monoclinic Ni3Cr3C2N2 (Cm)
functional: SevenNet-0 (machine-learned potential)
atomic volume: 8.9 Å³ per atom